First-principles data

## monoclinic Ag2AuPd5 (P2/m, #10)
EAM (force field) results
lowest Γ-point phonon frequency excluding acoustic modes (imaginary reported as negative): 51.53 cm-1

## rhombohedral PdV3Ti2 (R-3m, #166)
DFT-HSE06 results
lowest Γ-point phonon frequency excluding acoustic modes (imaginary reported as negative): 155.2 cm-1

## LiCaCoH6 (F-43m), -2% biaxial strain in the (110) plane
DFT-r2SCAN results
lowest Γ-point phonon frequency excluding acoustic modes (imaginary reported as negative): 162.8 cm-1
relative permittivity εr (electronic contribution, averaged over directions): 4.023
zero-frequency electronic refractive index (directional average): 2.006

## Ruddlesden-Popper SnBa2O4
DFT-HSE06 results
lowest Γ-point phonon frequency excluding acoustic modes (imaginary reported as negative): 87.35 cm-1

## rhombohedral Li2RbPBr6 (R-3, #148)
PET-OMAD-S (machine-learned potential) results
lowest Γ-point phonon frequency excluding acoustic modes (imaginary reported as negative): 41.35 cm-1

## tetragonal CdCuAgSiS4 (I-4, #82)
DFT-PBEsol results
lowest Γ-point phonon frequency excluding acoustic modes (imaginary reported as negative): 44.82 cm-1

## tetragonal AlZnPdRh (P4mm, #99)
DFT-PBEsol results
lowest Γ-point phonon frequency excluding acoustic modes (imaginary reported as negative): 126.1 cm-1
phonon contribution to the basal-plane electrical resistivity at room temperature: 6.677 uOhm cm
c-axis electron-phonon resistivity at room temperature: 9.127 uOhm cm
electron-phonon coupling strength λ: 0.187
electronic MFP λe (T = 300 K): 24.06 nm

## hexagonal CoAuSe2 (P6_3/mmc, #194), on the lattice of AuCoS2
PET-MAD-S 1.6 (machine-learned potential) results
lowest Γ-point phonon frequency excluding acoustic modes (imaginary reported as negative): -33.64 cm-1

## LaGaAl (P-6m2)
DFT-PBEsol results
lowest Γ-point phonon frequency excluding acoustic modes (imaginary reported as negative): 79.14 cm-1
phonon contribution to the basal-plane electrical resistivity at room temperature: 34.82 uOhm cm
c-axis electron-phonon resistivity at room temperature: 80.06 uOhm cm
electron-phonon coupling strength λ: 0.497
electronic MFP λe (T = 300 K): 4.464 nm

## rhombohedral ordered Sc0.5In0.5N (R3m, #160)
DFT-r2SCAN results
lowest Γ-point phonon frequency excluding acoustic modes (imaginary reported as negative): 68.80 cm-1

## L12-ordered CuAu3, -2% biaxial strain in the (110) plane
EAM (force field) results
lowest Γ-point phonon frequency excluding acoustic modes (imaginary reported as negative): 75.65 cm-1

## rhombohedral ZrOHI (R-3m, #166)
DFT (LDA) results
lowest Γ-point phonon frequency excluding acoustic modes (imaginary reported as negative): 58.74 cm-1